{"compound": "Sc2Se", "system": "(100)-oriented film, about 7 Å thick", "method": "HSEsol", "calculated electronic band gap [eV]": 0.00}
{"compound": "CoPtNi2", "space_group": "I-4m2", "method": "HSE06", "calculated electronic band gap [eV]": 0.00}